Calculated properties

r2SCAN+rVV10 run on orthorhombic Al2MgP4Si (space group #31) finished: incompressibility = 86 GPa
r2SCAN run on orthorhombic B6Cr2Ir (space group #63) finished: incompressibility = 300 GPa
r2SCAN+rVV10 run on orthorhombic silicon(II) sulfide (space group #36) finished: incompressibility = 31 GPa
r2SCAN run on orthorhombic Hf2MgN3 (space group #65) finished: incompressibility = 247 GPa